Computed values

## As2 Ge5 Si7 [P3m1]
r²SCAN+D4 results
theoretical minimum vertical gap of the isolated monolayer minus its band gap: 0.16 eV
IP of the freestanding monolayer: 5.20 eV
vacuum potential step across an isolated monolayer: 0.03 eV
theoretical bandgap difference ΔEg (isolated layer minus bulk crystal): 0.30 eV
2D magnetization M2D of a freestanding layer: 0 μB per nm²

## In1 Se3 Si1 [P-31m]
r²SCAN+rVV10 results
theoretical minimum vertical gap of the isolated monolayer minus its band gap: 0.16 eV
IP of the freestanding monolayer: 6.22 eV
vacuum potential step across an isolated monolayer: 0.00 eV
theoretical bandgap difference ΔEg (isolated layer minus bulk crystal): 0.69 eV
2D magnetization M2D of a freestanding layer: 0 μB per nm²